Simulation summary

Task: estimate the r²SCAN result for Y2Ir2Ga (C2/c).
Answer: theoretical band gap E$_g$ 0.00 eV

Task: estimate the r²SCAN result for Y$_4$MgIr (F-43m, cubic).
Answer: bulk modulus 58 GPa